{"formula": "α-cristobalite SiO2(101) with 4.9 single silanols per nm²", "case": "reaction O-H* + Si2H6 → O-SiH3* + SiH4 (first ligand exchange), 1.63 nm² cell", "xc": "ωB97M-V//r²SCAN+rVV10 with a CCSD(T) cluster correction", "remark": "r2SCAN+rVV10 missed its lab check on barriers; a lower path may exist", "activation barrier from the adsorbed state [eV]": 1.96, "ΔE‡ measured from the infinitely separated reactants [eV]": 1.57, "reverse barrier height with respect to the products in their adsorbed state [eV]": 2.96, "E_a,overall incl. desorption (largest energy increase from any state to a later one) [eV]": 1.96}
{"formula": "otherwise H-covered Si(001)-2×1, with its top two layers of Ge", "case": "reaction Cl* + H* → HCl(g) (recombinative desorption) at neighbouring atoms of two dimers in one row (Ge-Cl and Ge-H), 2.36 nm² cell", "xc": "rev-vdW-DF2//r²SCAN+rVV10", "remark": "r2SCAN+rVV10 missed its lab check on barriers; the saddle may be that of another motion", "E_act [eV]": 1.69, "reverse barrier height with respect to the products in their adsorbed state [eV]": 0.02, "E_a,overall incl. desorption (largest energy increase from any state to a later one) [eV]": 1.99}
{"formula": "Si(100)-(2×1), with one F on each dimer atom", "case": "etch step (*Ge)2(*GeF)SiF → the surface without it + SiF2(g) (SiF2 leaving, with its neighbour's F; Ge in place of three of the site's Si neighbours), 1.18 nm² cell", "xc": "HSE06-D3(BJ)//r²SCAN+rVV10", "remark": "r2SCAN+rVV10 missed its lab check on barriers; for the first to leave a perfect terrace; the products lie above the transition state; the saddle covers only part of the step", "E_act [eV]": 2.58, "E_a,overall (largest rise from any state to a later one, incl. desorption) [eV]": 3.17}